First-principles data

1. gaseous Si3H8, name: trisilane: ωB97X-D3(BJ) ZPE 1.826 eV
2. gaseous GeH2(CF3), name: dihydrido(trifluoromethyl)germanium: ωB97X-D3(BJ) ZPE 0.772 eV, harmonic frequency of the softest vibrational mode 111 cm⁻¹, highest normal-mode frequency (harmonic) 2184 cm⁻¹
3. gaseous AlCl2(StBu), name: (tert-butanethiolato)dichloroaluminium: ωB97X-D3(BJ) ZPE 3.499 eV
4. gaseous AsHBr, name: bromohydridoarsenic: ωB97X-D3(BJ) ZPE 0.206 eV
5. gaseous GeOI⁻, singlet, anion of: iodooxogermanium: ωB97X-D3(BJ) ZPE 0.078 eV
6. gaseous CuCp(NCMe)⁺, doublet, cation of: (acetonitrile)(cyclopentadienyl)copper: ωB97X-D3(BJ) ZPE 3.488 eV
7. gaseous MnF3, name: manganese trifluoride: ωB97X-D3(BJ) ZPE 0.169 eV
8. gaseous NbOF3⁺, doublet, cation of: trifluorooxoniobium: ωB97X-D3(BJ) ZPE 0.252 eV, harmonic frequency of the softest vibrational mode 58 cm⁻¹, highest normal-mode frequency (harmonic) 833 cm⁻¹
9. gaseous Pt(CO)2(PF3), name: dicarbonyl(trifluorophosphine)platinum: ωB97X-D3(BJ) ZPE 0.710 eV
10. gaseous MoCl4(NCMe)⁺, doublet, cation of: (acetonitrile)tetrachloromolybdenum: ωB97X-D3(BJ) ZPE 1.457 eV
11. gaseous AlMe(NiPr2), name: (diisopropylamido)(methyl)aluminium: ωB97X-D3(BJ) ZPE 6.311 eV
12. gaseous LuCl⁺, doublet, cation of: lutetium monochloride: ωB97X-D3(BJ) ZPE 0.026 eV, harmonic frequency ωe 427 cm⁻¹